DFT results

Within DFT (r2SCAN), a 2D slab of GaIn₄AlTe₃Se₃ (-1.5% equibiaxial in-plane strain) is found to have an electron effective mass m* of 0.17 m₀.
Within DFT (PBEsol), Sc2LuAlO6 (P-6m2) is found to have an electron effective mass m* of 0.59 m₀.
Ta₂YLaO₈ (P2, monoclinic) was studied in DFT (PBE), where its electron effective mass m* equals 1.80 m₀.
Within DFT (LDA), ordered Zn₂Ge₀.₅Si₀.₅O₄ (I4̄, tetragonal) (+2.4% shear deformation between [001] and [100]) is found to have an electron effective mass m* of 0.30 m₀.
ordered W₀.₂₅Mo₀.₇₅S₀.₇₅Te₁.₂₅ (Pm, monoclinic) (pressure: 2 GPa) was studied in GLLB-SC, where its electron effective mass m* equals 0.56 m₀.
Bi₄O₃S₃ (C2, monoclinic) was studied in PBE+D3, where its electron effective mass m* equals 0.25 m₀.
Within rSCAN, a 2D slab of CdCl₂ is found to have an electron effective mass m* of 0.47 m₀.
Within DFT (PBE), ZrAl₂BaO₆ (R32, rhombohedral) is found to have an electron effective mass m* of 0.87 m₀.
Within r²SCAN+rVV10, Zn2HfSnO6 (R3) (at 8 GPa) is found to have an electron effective mass m* of 0.32 m₀.
Within optB88-vdW, CaCN₂ (R3̄m, rhombohedral) is found to have an electron effective mass m* of 0.61 m₀.
Al₂InSc₃N₆ (Cm, monoclinic) (biaxially strained by -0.75% in the (001) plane) was studied in DFT (PBEsol), where its electron effective mass m* equals 0.48 m₀.
GeTi₃O₈ (R3m, rhombohedral) was studied in GFN1-xTB (tight binding) (remark: doubtful), where its electron effective mass m* equals 2.14 m₀.
chalcopyrite ZnSiP₂ was studied in DFT (PBE), where its electron effective mass m* equals 0.35 m₀. Experimentally, ZnSiP2 (I-42d) has an electron mass of 0.11 m_e.
Within DFT (PBEsol), beta-Si₃N₄ (P6₃/m, hexagonal) (ε_[11̄00] = +3.6%, uniaxial) (remark: doubtful) is found to have an electron effective mass m* of 0.67 m₀. In the lab, Si3N4 (amorphous) shows an electron mass of 0.5 m_e (film, approximate value).
MnCuO₂ (P1̄, triclinic) was studied in DFT (PBEsol), where its electron effective mass m* equals 0.86 m₀.
Zr₂SnPbO₆ (P4/mmm, tetragonal) was studied in DFT (PBE) (remark: doubtful), where its electron effective mass m* equals 0.26 m₀.